Computed values

Q: What does r²SCAN+rVV10 give for the etch step (*O)2SiF2 + H(g) → (*O)SiHF2 + *O• (H• breaking the Si-O back bond, from the Si side; once the site has reacted with 1 HF) on α-cristobalite SiO₂(101) with 4.9 × 10¹⁴ F atoms per cm² (surface area of 1.63 nm² per cell) (remark: this method missed its lab check on barriers; semilocal DFT tends to lower or remove radicals' barriers)?
A: The Ea from the adsorbed state is 2.27 eV, the TS energy relative to separated reactants is 2.19 eV, the reverse barrier from an intermediate is 0.50 eV and the Ea,overall (largest rise from any state to a later one) is 2.27 eV.

Q: What does r²SCAN+rVV10 give for a t-ZrO₂ (100) slab in vacuum (P42/nmc, 8 cation layers) (1 adsorbed NH₃ per face per 37 Å² surface unit cell, indices based on a 3.6 × 3.6 × 5.2 Å unit cell) (remark: not checked against measurements; it may have no barrier to the lower form; sensitive to the arrangement of H; only metastable)?
A: The average bond length d_avg in cation layer 7 counted from the side where the vacuum level is higher is 2.172 angstrom and the average bond length d_avg in cation layer 8 counted from the side where the vacuum level is higher is 2.106 angstrom.

Task: estimate the PBE0-D3(BJ)//ωB97X-D3(BJ) result for gaseous WCp2 (name: bis(cyclopentadienyl)tungsten) (remark: not checked against measurements).
Answer: first vertical ionization energy 5.82 eV, IE_ad 5.76 eV, VEA 0.24 eV, EA_ad 0.32 eV and anion vertical detachment energy 0.25 eV

Task: estimate the ωB97M-V/SMD//B3LYP-D4 result for water-induced Si–O bond rupture facilitated by aqueous H₂SO₄ in the organosilicate low-k model compound Si(CH₃)₃-OSiH₃ (direct reaction with 1 molar preassociated etchant, no adduct formed, 3 added explicit waters, not the lowest path identified) (remark: this method missed its lab check).
Answer: overall free-energy barrier ΔG‡ (25 °C, largest climb from the reactants or any earlier minimum) 90.6 kJ/mol

Q: What does r2SCAN give for an O atom (bonded to 3 In and 1 Zn; 2.63 Å from the defect) at an O vacancy holding one H (charge -1; as H on metal; the missing O was bonded to 1 In, 1 Ga and 2 Zn; nearest metals Zn at 1.9 Å, Ga at 1.9 Å, In at 2.2 Å, Zn at 2.3 Å and Zn at 3.4 Å) in amorphous In-Ga-Zn oxide (In:Ga:Zn = 5:1:6) (remark: not checked against measurements; a learned potential made the glass; it may ionize in a larger cell; metals trap two of the electrons, and in HSE06 such forms are almost never as stable as charge +1; without the cell's charged background, about 0.2 eV higher per unit of positive charge; with the core hole its sign may differ)?
A: The O 1s binding energy shift in the initial-state approximation, relative to the O mean in the pristine film is 0.01 eV and the initial-state O 1s core-level shift (CLS) from the same atom's binding energy in the pristine structure is -0.12 eV.

Task: estimate the LC-ωPBE-D3(BJ)/SMD//B3LYP-D4 result for the reaction SiH₃-OH + F⁻ (Si–O cleavage, aq) (1 M etchant, 3 more waters treated explicitly, associative channel) (remark: this method missed its lab check; rough, as its top isn't a saddle).
Answer: overall free-energy barrier ΔG‡ (25 °C, largest climb from the reactants or any earlier minimum) 86.7 kJ/mol and log10(k_Eyring/s⁻¹) per bond at 25 °C with 1 mol/L etchant -2.4

Q: What does ωB97M-V//PBE0-D3(BJ) give for the gas-phase reaction Mo(iPrCp)2H2 + H2 → Mo(iPrCp)H3 + iPrCpH (remark: not checked against measurements; unsure, as CCSD(T) disagrees; a ground state's spin is unsure)?
A: The ΔrH(298 K) is 323.6 kJ/mol, the ΔG (298 K, 1 bar) is 285 kJ/mol, the ΔG (500 K, 1 bar) is 258 kJ/mol and the ΔG (700 K, 1 bar) is 232 kJ/mol.

Q: What does DD-r²SCAN give for the carbon-carbon pair (C_O–C_O) in ferroelectric orthorhombic hafnium oxide (most stable configuration of each charge state) (remark: not checked against measurements)?
A: The minimum eigenvalue of the elastic dipole tensor P(q = +2), electron chemical potential at the VBM (positive for a defect that expands the host) is -0.4 eV, the intermediate principal component of the defect elastic dipole in charge state +2, Fermi energy at the valence-band maximum, positive for a defect that expands the host is 12.2 eV and the P_max(q = +2, EF = E_VBM), largest eigenvalue of the elastic dipole tensor (positive = expansion) is 26.5 eV.

Q: What does CCSD(T)//PBE0-D3(BJ) give for the gas-phase reaction CH3C(CH2)CH3 → CH3CCH2 + CH3 (remark: not checked against measurements)?
A: The heat of reaction, ΔH, at 298 K is 412.3 kJ/mol.

Task: estimate the r²SCAN+rVV10 result for Sn-doped polar orthorhombic (Pca2_1) ZrO₂ with Sn on 3.12% of the cation sites and uncompensated vacancies on 3.12% of the O sites (fully relaxed, one Zr₃₁SnO₆₂ special quasirandom structure (SQS), single-domain, x_1 along the long axis and x_3 along P, with P referenced to fluorite) (remark: not checked against measurements).
Answer: stiffness matrix element C44 82 GPa, stiffness matrix element C55 82 GPa and stiffness matrix element C66 110 GPa

Task: estimate the r²SCAN+rVV10 result for the reaction CH3* → CH3(g) (desorption of a radical) at a surface N adatom on 2×2-reconstructed GaN(0001) with N adatoms and H termination outside the reaction site (co-adsorbed H on an adjacent Ga, slab supercell with 1.05 nm² surface area per side) (remark: not checked against measurements).
Answer: ΔE_des 3.75 eV

Task: estimate the r²SCAN-D4//ωB97X-D3(BJ) result for the gas-phase dissociative ionization e⁻ + AcOnBu → nBu⁺ (rearranged) + OAc + 2 e⁻ (parent molecule: butyl acetate).
Answer: Eth (thermochemical, 0 K) 10.37 eV